Calculations on a P_Ge center (next to 4 Si) in GeSi3 (space group Pm, monoclinic) (1 in 8) with TM yield a computed gap between filled and empty levels of 0.000 eV.